Calculated properties

beta-trisilicon tetranitride (P6_3/m, no. 176), Ge(Si)–C(Si) center, total spin moment of 1 μB in the -1 charge state and 0 μB in the -2 charge state by DD-r2SCAN (remark: such values missed their lab check) → relaxation energy in charge state -1, from the equilibrium geometry of charge state -2 2.01 eV, mean number of phonons emitted (Huang–Rhys factor) on relaxing in charge state -1 from the charge -2 geometry 36, effective vibrational energy ħΩ of the charge -1 state along the -1/-2 configuration coordinate 53 meV, relaxation energy in charge state -2, from the equilibrium geometry of charge state -1 1.58 eV, mean number of phonons emitted (Huang–Rhys factor) on relaxing in charge state -2 from the charge -1 geometry 19, effective vibrational energy ħΩ of the charge -2 state along the -1/-2 configuration coordinate 77 meV
perovskite-type SrTiO3 in which sodium replaces 1 of the strontium atoms and tantalum replaces 1 of the titanium atoms in 8 formula units, one quasirandom supercell, unstressed, monoclinic Cm, pseudocubic a ≤ b ≤ c, single domain at T = 0 K under constant strain by r2SCAN+rVV10 with PBEsol's Born charges and ε∞ (remark: this method missed its lab check; a very soft mode makes the permittivity uncertain along one axis; the cell is polar, so this may be a frozen ferroelectric's response; omits the quantum motion that keeps real SrTiO3 non-polar) → min. principal dielectric constant (static) 87.2, intermediate principal static relative permittivity 130, highest principal value of the static permittivity tensor 162
3C-carborundum (F-43m, no. 216), Li(Si), within the relaxation time approximation at 300 K, 1 × 10^20 defects per cm^3, each with charge -1 and 2 unpaired electrons, no scattering by free carriers by HSE06 (partly with r2SCAN force constants) + T-matrix and Boltzmann transport (remark: the same calculation in r2SCAN missed its lab check on dopants that give free carriers; the defect's scattering is probably a little low; leaves out scattering by the defect's spin or reorientation; may not be converged in the phonon mesh; rough, as its electronic state depends on the k-points) → 50% accumulation frequency of the lattice thermal conductivity 2.8 THz, phonon mean free path Λ corresponding to a normalized cumulative thermal conductivity of 50% 1100 nm
interstitial O in amorphous In-Zn oxide (In:Zn = 5:1), at a site where it rests at charge 0 as a peroxide ion, with O bonded to Zn at 2.02 Å, Zn at 2.04 Å, In at 2.26 Å, and O bonded to In at 2.14 Å, In at 2.15 Å by DFT (r2SCAN) (remark: a learned potential made the glass; not checked against measurements, and a related check on crystals missed; a single hole may be bound too weakly; one site in one model; includes a lasting rearrangement of the glass) → (0/-) charge transition level below the CBM 0.75 eV, (0/-) charge transition level above the VBM 0.12 eV
(-111) facet of HfF4, reaction Hf* + 4 F* + 3 Sn(acac)2(g) → Hf vacancy + HfF(acac)3(g) + 3 SnF(acac)(g) at a top Hf atom (originally bonded to 6 F), A = 1.78 nm² per surface cell by RPBE//r2SCAN+rVV10 (remark: r2SCAN+rVV10 missed its lab check on which materials etch) → energy of the overall reaction per atom removed 0.44 eV
hydroxylated monoclinic HfO2(001), with 7.6 bridging OH per nm², then modified (OH replaced by Cl: 5.7 per nm²), recoil ejection of HfCl from the surface, single trajectory, E_recoil = 13.77 eV, HfCl with its bridging ligands kicked collectively along the outward normal, 4 Hf–O + 1 Hf–Cl + 1 Cl–Hf bonds to the surface, Hf depth 2.52 Å below the top atom, cell area 1.06 nm², 0 K, leaving fragment = kicked atoms + ligands still attached − any lost by r2SCAN molecular dynamics (remark: may be off, as the trajectory didn't conserve energy well) → restoring force on the departing fragment at 14.8 fs 5.75 eV/Å, restoring force on the departing fragment at 31.3 fs 6.10 eV/Å, restoring force on the departing fragment at 50.8 fs 4.98 eV/Å, restoring force on the departing fragment at 74.8 fs 4.28 eV/Å, restoring force on the departing fragment at 106.3 fs 2.66 eV/Å, restoring force on the departing fragment at 152.8 fs 3.01 eV/Å
amorphous In-Ga-Zn oxide (In:Ga:Zn = 2:1:1), hydroxyl's O at an O vacancy holding two H (charge +2) by r2SCAN ΔSCF (remark: a learned potential made the glass; without the cell's charged background, about 0.2 eV higher per unit of positive charge; some sites include a lasting rearrangement of the glass) → mean O 1s core-level binding-energy shift over 8 sites (relative to the O mean in the defect-free film) 1.68 eV, minimum ΔEB(O 1s) over 8 sites, referenced to the mean for O in the defect-free film 1.20 eV, maximum ΔEB(O 1s) over 8 sites, referenced to the mean for O in the defect-free film 2.13 eV
the aqueous equilibrium [In(C2H8N2)2(H2O)2]³⁺ + C2H8N2 ⇌ [In(C2H8N2)3]³⁺ + 2 H2O, ligand, in any protonation state: ethylenediamine by ωB97M-V/SMD//B3LYP-D4 with 12 explicit outer waters (remark: this method missed its lab check; the method's mean absolute error on like measurements is 2.5 log units; a structure keeps a stray imaginary mode) → log₁₀ K_bind (25 °C) 6.0, ΔG° of reaction at 25 °C -34.2 kJ mol⁻¹
gaseous HfC10H27N3Si in the saturated vapor over solid Hf2(C6H15NSi)2(NMe2)4 (C6H15NSi has SMILES CC(C)(C)[Si](C)(C)[N-2]), molecular solid, P21/c, 2 f.u. per primitive cell by r2SCAN+rVV10//rev-vdW-DF2 (remark: the same calculation in rev-vdW-DF2 missed its lab check on differences between like compounds; melting and decomposition are ignored) → vapor mole fraction yi at P_sat = 1 Torr 5.1e-26
N3≡Ga• dangling bond near the Al2O3/Al0.25Ga0.75N(0001) interface, 0.9 Å into the Al0.25Ga0.75N from interface 1, the Ga face, (0001), of Al0.25Ga0.75N against Al2O3, total charge 0, reaction: among the atoms of Ga-F + H2O, a step that breaks Ga-F, O-Al, Al-F and O-H and forms O-H, Al-O and Al-F by hybrid DFT (HSE06) (remark: one path at one site in one model; a more direct path may be much lower; not checked against measurements) → reverse energy barrier 1.07 eV
rutile tin(IV) oxide, Cd(Sn), total spin moment of 1 μB in the -1 charge state and 0 μB in the -2 charge state by HISS (remark: the carrier changes its orbital on the way; such barriers missed their lab check, and real ones can be far lower) → classical electron trapping barrier from configuration-coordinate potential energy curves, defect charge -1 before capture 0.11 eV, Marcus barrier height for electron trapping at the defect with charge -1 0.22 eV, Marcus barrier for hole capture in charge state -2 0.10 eV
one H2 molecule on free-standing monolayer 1H-MoS2 with a vacancy of one Mo and three of its S neighbours (cut from the upper face) by HSE06-D3(BJ) on r2SCAN+rVV10 geometries (remark: r2SCAN+rVV10 missed its lab check on the few such cases measured; the defect has reconstructed, with an atom moved to another site; one such state, which may not be the lowest) → ΔE_chem vs free gas 0.037 eV
amorphous ZnSnO3, reaction Sn-O + H2O → Sn-OH + H-O of one molecule with one Sn-O bond, at one 2.15 Å bond picked for a low transition state, with the attacked Sn bonded to 6 O, and the leaving O to 2 Sn and 1 Zn at angles of 102° and 103° to the bond by transition-state theory on r2SCAN+rVV10 (remark: not checked against measurements; a learned potential made the glass; other bonds change too; may be several orders of magnitude too high; the search is unsure in glasses with a metal; the attacked bond doesn't fully break; no tunnelling or back reaction) → log10 of the rate constant in s⁻¹ from the pre-reaction complex at 25 °C 1.4, log10 of the reaction rate per bond in s⁻¹ at 25 °C, in equilibrium with the gas at 1 bar 0.9
HfZrO4 (hafnium zirconate) (Pc, no. 7), Sc(Hf)–F(O) center, ferroelectric orthorhombic phase with alternating (001) planes of Hf and Zr, q = -2, at the O site neighboring 2 Zr at 2.04–2.16 Å and 1 Hf at 2.13 Å by DFT (r2SCAN) → net Bader charge of one zirconium atom located 3.0 Å from the centre of the defect 2.40 e, mean Bader charge on 2 O atoms at 3.2 Å from the defect centre -1.33 e, net Bader charge of one oxygen atom located 3.3 Å from the centre of the defect -1.37 e, net Bader charge of one oxygen atom located 3.6 Å from the centre of the defect -1.35 e, mean Bader charge on 2 O atoms at 3.8 Å from the defect centre -1.33 e, net Bader charge of one zirconium atom located 5.2 Å from the centre of the defect 2.27 e
uncovered Al(111) surface, reaction Ru(dmbd)(CO)3 → Ru(dmbd)(CO)2* + CO* (dissociative adsorption; dmbd = 2,3-dimethylbutadiene), lateral cell area of 1.10 nm² by RPBE//r2SCAN+rVV10 (remark: not checked against measurements; a bond of the adsorbed molecule has already changed) → binding energy before reaction (negative if bound) 0.82 eV
surface-hydroxylated m-ZrO2(-111) (4.5 OH_br/nm²), N atom (bonded to 3 Si, and to Zr of the surface) of intact adsorbed trisilylamine, adsorption density 0.75 nm⁻² by PBEsol ΔSCF on r2SCAN+rVV10 geometries (remark: its lab check passed, but had no case like this) → EB(N 1s) (adsorbate-free surface E_vac = 0, calibrated to one experimental line) 402.22 eV